Simulation summary

DFT (r2SCAN) gives the (001) surface of CsNiPd14BS2 (space group P1) an adsorption energy of H by r2SCAN of -0.18 eV.
DFT (r2SCAN) predicts that the (111) surface plane of FeCo₃Si₈ (iron cobalt silicide) (space group Pm3̄m) (slab: large) has an adsorption energy of H by r2SCAN of -0.61 eV.
DFT (r2SCAN) gives the (111) surface of L12 Ni3Ge (space group Pm-3m) (slab: large) an adsorption energy of H by r2SCAN of -0.97 eV, an adsorption energy of CH3 by r2SCAN of 0.07 eV and an adsorption energy of H less that of CH3 by r2SCAN of -1.04 eV.
DFT (r2SCAN) gives the (001) surface plane of Ni₉Pd₂B₁₀ (nickel palladium boride) (space group C2/m) (slab: large) an adsorption energy of H by r2SCAN of -0.30 eV, an adsorption energy of S by r2SCAN of -1.08 eV and an adsorption energy of H less that of S by r2SCAN of 0.77 eV.
DFT (r2SCAN) gives the (010) surface plane of Cu₁₁O₃ (copper oxide) (space group Cmme) an adsorption energy of H by r2SCAN of -1.88 eV, an adsorption energy of O by r2SCAN of 0.35 eV and an adsorption energy of H less that of O by r2SCAN of -2.24 eV.
DFT (r2SCAN) predicts that the (101) surface plane of Ta₃Mn₃N (tantalum manganese nitride) (space group I4₁md) has an adsorption energy of H by r2SCAN of -1.07 eV.
DFT (r2SCAN) predicts that the (001) surface plane of Sc₂Ti₃CN₄ (space group I4/mmm) (slab: large) has an adsorption energy of H by r2SCAN of 0.50 eV.
DFT (r2SCAN) predicts that the (001) surface plane of intermetallic WNi₆Sn (space group P2₁/m) has an adsorption energy of H by r2SCAN of -0.76 eV, an adsorption energy of Cl by r2SCAN of -1.26 eV and an adsorption energy of H less that of Cl by r2SCAN of 0.50 eV.